Calculated properties

crystal & method & shortest distance to an S atom at the most stable adsorption site [Å] & adatom height at the lowest-energy site, relative to the outermost atom of the clean surface [Å] & Bader charge at the preferred adsorption site [e] & adatom spin moment magnitude (Hirshfeld) at the preferred adsorption site [Bohr magnetons] \\
\hline
lone Cl adatom on an octahedrally coordinated (1T) ZrS$_{2}$ monolayer & r²SCAN+rVV10 & 2.51 & 1.77 & -0.37 & 0.38 \\